Calculated properties

| compound | space group | system | functional | remark | result |
|---|---|---|---|---|---|
| NiAl(110) surface carrying 13.0 adsorbed nitrogen atoms per nm², with no adsorbates beforehand | - | reaction 1/2 N2(g) → N(surface), 0.92 nm² cell | rev-vdW-DF2//r2SCAN+rVV10 | r2SCAN+rVV10 missed its lab check; a rebuilt layer, which a real surface needn't reach; its electronic state is in doubt; r2SCAN+rVV10's magnetism here may be an artefact | mean energy of reaction for building up this coverage from zero -0.67 eV; mean ΔE_rxn from 8.7 nm⁻² up to this coverage -0.94 eV |
| InAl3P4 | P-43m | Ba on Al's site, an ordered alloy | DD-RSH-CAM | this method missed its lab check | (0/-) defect level above the top of the valence band 1.05 eV; (0/-) defect level below the bottom of the conduction band 1.50 eV |
| Ru(0001)-(2×2) with 0.25 ML of O in hcp sites | - | N atom (bonded to 2 C and Si, and to Ru of the surface; one of 2 alike) of intact adsorbed SiH2(NMe2)2, coverage 0.99 per nm² | r2SCAN+rVV10 | at best metastable, as a reacted form is lower; a bond of the surface opens | bond distance R(N–C) 1.47 Å; bond distance R(N–Si) 1.94 Å; distance from adsorbate N to the bonded surface Ru atom 2.24 Å; height h above the top non-H atom of the adsorbate-free slab 1.1 Å |
| β-Si₃N₄(10-10) with surface group densities of 4.5 nm⁻² for NH₂ and 4.5 nm⁻² for NH | - | etch step (*N)2Si(OH)2 + H2O(g) → (*N)Si(OH)3 + *NH (H2O breaking the Si-N back bond, with a neighbouring group of the surface as the proton's relay; once the site has reacted with 1 H2O), 1.32 nm² cell | r2SCAN+rVV10 | - | E_HOMO − E_vac of the slab before reaction -5.21 eV; position of the slab's lowest empty level prior to reaction, with the vacuum level set to zero -0.91 eV; μ_⊥(products adsorbed) − μ_⊥(initial surface) per cell, positive toward the vacuum 0.19 e Å |
| monoclinic ZrO2 | P21/c | Ge on Zr's site next to Y on Zr's site, charge 0, spin 1/2, about C1 symmetry, nucleus: Zr with 7 O at 2.07 to 2.21 Å, 2.18 Å from the atom with the most spin | HSE06 | a lower, rearranged state exists; the isotropic part is numerically unsure by about 3 MHz; the isotropic part lacks core polarization | ⁹¹Zr principal hyperfine coupling constant of smallest magnitude 5.45 MHz; intermediate-magnitude principal value of the ⁹¹Zr hyperfine tensor 5.98 MHz; ⁹¹Zr principal hyperfine coupling constant of largest magnitude 6.69 MHz |
| 4H-SiC | P63mc | B on C's site next to Cl on C's site, 4H polytype, charge -1, spin 1/2, on the hexagonal site of C and the quasi-cubic site of C, about C1 symmetry, nucleus: Si with 4 C at 1.89 to 1.90 Å and 1 Si at 2.64 Å, 2.64 Å from the atom with the most spin | PBEsol on HSE06 geometries | the isotropic part lacks core polarization | isotropic hyperfine interaction with the ²⁹Si nucleus -14.8 MHz; ²⁹Si dipolar hyperfine coupling T (A∥ = a_iso + 2T) -1.58 MHz |
| IrSi | Pnma | Au solute, rich limits set by the pure elements or spontaneous vacancies, ignoring other compounds | r2SCAN | not checked against measurements | equilibrium interstitial diffusion activation energy Q in the Ir-rich limit, measured from its lowest-energy site 3.18 eV; equilibrium interstitial diffusion activation energy Q in the Si-rich limit, measured from its lowest-energy site 4.64 eV |
| S on a Cu site at the metastable structure of the coincident-site interface of θ-CuAl₂(001) (Al termination) with WC-type TaN(0001) (N termination) | - | one solute atom per 1.08 nm², matched at 3:15 surface cells, rotated by 15°, TaN strained by 0.1% and -3.7% | r2SCAN | not checked against measurements; an idealized interface, with no sites tried inside the TaN; the clean interface may be only metastable; a lower structure may exist; the solute relaxes over 1 Å off that site | segregation energy from its most stable form, off the lattice sites beside an empty Cu site, in bulk CuAl2 (negative if bound) (most stable site) -1.73 eV |
| Zn₄SeS₃ | P-43m | substitutional F impurity at the S site (F_S), an ordered alloy | r2SCAN with HSE06 band edges | this method missed its lab check | highest stable charge state 1 e; lowest stable charge state -1 e |
| In₂O₃ | Ia-3 | bixbyite-type structure, in shear on (011) along [1-11], other stresses relaxed | r2SCAN | - | shear force per unit deformed area at 1.4% shear strain 0.90 GPa; shear force per unit deformed area at 3.5% shear strain 2.24 GPa; shear force per unit deformed area at 7% shear strain 4.45 GPa; shear force per unit deformed area at 10.5% shear strain 6.59 GPa; shear force per unit deformed area at 14% shear strain 8.62 GPa; shear force per unit deformed area at 17.5% shear strain 10.5 GPa |
| amorphous In-Zn oxide (In:Zn = 2:1) | - | In atom (with a share of the trapped electrons; neighbours O at 2.06, 2.13, 2.19 and 2.28 Å; nearest metal In at 2.78 Å; 1.75 Å from the defect) at an O vacancy holding one H (charge -1; as H on metal; the missing O was bonded to 3 In; nearest metals In at 1.7 Å, In at 1.9 Å, In at 2.2 Å, In at 3.3 Å and In at 3.7 Å) | r2SCAN | not checked against measurements; a learned potential made the glass; it may ionize in a larger cell; metals trap two of the electrons, and in HSE06 such forms are almost never as stable as charge +1; without the cell's charged background, about 0.2 eV higher per unit of positive charge; with the core hole its sign may differ | initial-state ΔBE(In 1s) vs. the In mean in the defect-free film 0.12 eV; ΔE_B(In 1s, initial state) with respect to the same site in the defect-free cell 0.25 eV |
| the reaction CH2C* → CH2* + C* on Al/Ru-terminated RuAl(110) | - | - | rev-vdW-DF2 | not checked against measurements | Δ_rE for separately adsorbed species 0.17 eV |
| the reaction CCF* → CF* + C* on Ir(100) | - | - | harmonic transition-state theory on r2SCAN+rVV10//rev-vdW-DF2 | the same calculation in rev-vdW-DF2 missed its lab check on barriers | log10 of the rate constant of the forward reaction in s⁻¹ at 200 °C 3.2; log10 of the rate constant of the forward reaction in s⁻¹ at 300 °C 5.0; log10 of the rate constant of the forward reaction in s⁻¹ at 400 °C 6.2; log10 of the reverse rate constant in s⁻¹ at 300 °C, per site at unit coverages -3.7 |
| bare wurtzite ZnO(10-10) | - | surface Zn atom (bonded to 3 O, and to N of the adsorbate; 0.1 Å above the adsorbate-free surface's top heavy atom; one of 2 alike) beside the adsorbed product of the step ZrCp(NMe2)3 → Zr(C5H5)(NMe2)2* + NMe2*, coverage 0.75 per nm² | r2SCAN on r2SCAN+rVV10 geometries | the product may have lower forms | Bader effective charge of zinc in the ground state 1.23 e; net Bader charge of the core-ionized zinc atom, core-hole charge included 1.78 e |
| wurtzite AlN | P6₃mc | substitutional Au impurity at the Al site (Au_Al), charge 0, spin 1, about C1 symmetry, nucleus: Al with 4 N at 1.86 to 1.89 Å, 3.25 Å from the atom with the most spin | HSE06 | the isotropic part lacks core polarization | smallest-magnitude principal value of the ²⁷Al hyperfine tensor -7.49 MHz; intermediate-magnitude principal component of A(²⁷Al) -8.06 MHz; ²⁷Al principal hyperfine constant A_ii (largest in magnitude) -8.49 MHz |
| vapor-phase ligand metathesis of TaBr₅ with TiCl₄ giving TaBr₄Cl and TiBrCl₃ | - | - | PBE0-D3(BJ)//ωB97X-D3(BJ) | not checked against measurements | heat of reaction ΔH at 298 K -2.7 kJ mol⁻¹ |
| cubic BAs | - | substitutional Sb impurity at the B site (Sb_B), in its lowest form at each charge | DD-r2SCAN | not checked against measurements | isotropic elastic dipole in charge state +2 with the Fermi level at the VBM (positive for lattice expansion) 23.2 eV |
| a (001) superlattice of anatase TiO2 and SnO2 | - | 5 and 1 cation planes in turn, stress-free | r2SCAN+rVV10 | not checked against measurements | energy relative to 0.833 anatase TiO2 + 0.167 rutile SnO2 95.5 meV per formula unit |
| single Zn adatom on α-cristobalite SiO2(101) with 4.9 single silanols per nm² | - | unreacted with the surface | r2SCAN+rVV10 | this method missed its lab check | adsorption energy relative to the isolated gas-phase atom (positive = exothermic) 0.16 eV |
| reaction Mo((CH3)3CN)(N(CH3)2)2* → Mo((CH3)3CN)(N(CH3)2)* + N(CH3)2* on Si-terminated Mo5Si3(110) | - | - | harmonic transition-state theory on r2SCAN+rVV10//rev-vdW-DF2 | the same calculation in rev-vdW-DF2 missed its lab check on barriers; a ligand is bound by another atom than usual; the barrier may be too low, as DFT didn't follow the whole path | log10 of the reverse rate constant in s⁻¹ at 300 °C, per site at unit coverages 0.4 |
| the gas-phase protolysis SiCl(NH2)3 + NH3 → Si(NH2)4 + HCl | - | - | CCSD(T)//ωB97X-D3(BJ) | the same calculation in ωB97M-V missed its lab check on activation energies | singlet TS enthalpy at 298 K with respect to the isolated reactants (step 1 of 2) 29.0 kJ mol⁻¹ |
| non-crystalline Ga-Zn oxide of metal composition Ga:Zn = 1:1 | - | Ga atom (bonded to 4 O at 1.82 to 1.97 Å), defect-free, quenched sample 7 | HSE06 on r2SCAN geometries | such values missed their lab check; a learned potential made the glass | ⁷¹Ga NMR quadrupolar coupling parameter C_Q 23.4 MHz |
| interstitial Mo in amorphous TiSi₂O₆ | - | mean over cells' lowest sites | r2SCAN+rVV10 on r2SCAN geometries | not checked against measurements; a learned potential made the glass; charge or spin leaves the guest in some cells; an electronic state is unsure | (+/0) defect level above the top of the valence band 3.14 eV |
| bare GaP(110) | - | etch step *PH2 + *PH → *P + PH3(g) (PH3 forming from PH2 and a neighbouring PH; once the site has reacted with 3 HBr), 1.25 nm² cell | transition-state theory on r2SCAN+rVV10 | not checked against measurements; the initial surface may have a lower form; the products lie above the transition state | log₁₀ k at 25 °C (barrier crossing, k in s⁻¹) -19.0; log₁₀ k at 250 °C (barrier crossing, k in s⁻¹) -4.9; log₁₀ k at 600 °C (barrier crossing, k in s⁻¹) 2.7 |
| an extra Rh atom in hydrogenated amorphous silicon carbonitride (SiCN:H) with 21% H | - | charge +3, mean over cells' lowest sites | r2SCAN | the glass is a bond-switching model; the guest binds to a flaw of the glass in some cells | Bader charge on the Rh atom -0.15 e; M_tot 0.0 Bohr magnetons |
| reaction Cu(hfac)(cod)* → Cu(CF3C(O)CC(CF3)O)(cod)* + H* on Al-terminated θ-CuAl2(001) precovered with 1.6 CH3CH(CH2)CH3 per nm² | - | 1.83 nm² cell, cod: 1,5-cyclooctadiene, hfac: hexafluoroacetylacetonate | harmonic transition-state theory on r2SCAN+rVV10//rev-vdW-DF2 | the same calculation in rev-vdW-DF2 missed its lab check on clean surfaces' barriers; the surface itself rearranges; an adsorbed state may be short-lived; it may split as it lands; the layer has a lower arrangement that the search missed; the layer rearranges into a lower form than its reference; may be too fast, as any rise to the separated fragments isn't counted | log10 of the rate constant of the forward reaction in s⁻¹ at 200 °C -9.6; log10 of the rate constant of the forward reaction in s⁻¹ at 300 °C -5.5; log10 of the rate constant of the forward reaction in s⁻¹ at 400 °C -2.6 |
| (2×1) Ge(100) with one hydrogen atom chemisorbed on each atom of the surface dimers | - | etch step (*Ge)2(*GeH)Ge• + CHF3(g) → (*Ge)2(*GeH)GeF + CHF2(g) (the dangling bond taking F from CHF3), 1.28 nm² cell | RPBE//r2SCAN+rVV10 | not checked against measurements | reactant adsorption energy (negative if bound) 0.16 eV; reaction energy from separated reactants to separated products 0.62 eV; ΔE_rxn from isolated reactants to adsorbed products (before desorption) 0.77 eV; desorption energy E_des of the volatile product -0.15 eV |
| sinoite (Si₂N₂O) | - | complex of a substitutional B impurity at the Si site and antisite N on the O sublattice (B_Si–N_O), charge +1, spin 1/2, about C1 symmetry, nucleus: Si with 4 N at 1.66 to 1.77 Å, 1.75 Å from the atom with the most spin | DD-PBE0 on HSE06 geometries | - | integrated spin magnetization in the atom's Voronoi volume 0.003 electrons |
| amorphous InGaZnO₄ surface model (OH coverage = 6.9 nm⁻²) | - | band of the symmetric Mo-O stretch of O bonded to Mo (one mode per cell) at the reacting site before the step O-H* + O-MoO2Cl* → (O)2MoO2* + HCl (earlier: MoO2Cl2 binds at O-H and loses Cl as HCl), 1.2 nm² cell | r2SCAN+rVV10 | such values missed their lab check in r2SCAN+rVV10; one small patch, and a learned potential made the glass | ω_harm 986 cm⁻¹; harmonic wavenumber ν̃ of the deuterated analogue (D instead of H) 986 cm⁻¹ |
| monoclinic HfO2 | P21/c | Sn on Hf's site next to W on Hf's site, in its lowest form at each charge | r2SCAN | the supercell may bias an open shell's anisotropy; not checked against measurements | lowest eigenvalue of the elastic dipole tensor in charge state +1, with the Fermi level at the VBM (positive for lattice expansion) -11.3 eV; middle eigenvalue of the elastic dipole tensor, charge state +1, E_F at the valence band maximum (positive for lattice expansion) -4.5 eV; elastic dipole tensor, max. principal value (q = +1, E_F at VBM, > 0 for expansion) -0.1 eV |
| F-containing O vacancy near the interface of Al₂O₃ on an As-terminated In₀.₅Ga₀.₅As(001) surface | - | 5.2 Å into the amorphous Al2O3 from interface 1, the upper As-terminated (001) face of In0.5Ga0.5As against Al2O3 | r2SCAN | one site in one model; not checked against measurements | detachment energy of fluorine as a free atom, with the charge state staying at +1 7.04 eV |
| GaN | P63mc | recoiling N atom, wurtzite structure, bonded to 4 Ga, 192-atom cell at 0 K, kicked along [-1 0.57 0.43 0.55], 33° from pointing at a bonded neighbour, on a line that passes 1.1 Å from the Ga atom 1.6 Å ahead, one trajectory after a recoil of 17.2 eV | r2SCAN molecular dynamics | - | t(E_pot,max) 97.4 fs; recoil atom displacement at peak potential energy 4.21 Å; d_min(Ga–Ga) reached in the cell 2.56 Å; d_min(Ga–N) reached in the cell 1.38 Å; d_min(N–N) reached in the cell 1.33 Å |